Experimentally, unstrained InCuS2 (tetragonal, I-42d) has a band gap of 1.5 eV (direct). evGW0@r2SCAN gives CuAu-ordered InCuS2 [P-4m2] ((001) in-plane biaxial strain of +0.8%) a theoretical bandgap energy of 0.51 eV.

PBEsol+D3(BJ) predicts that tetragonal Sn2LaNaO6 [P4/mmm] (remark: doubtful: it includes the strain energy of another functional's geometry) has a ΔEf of -2.25 eV per atom.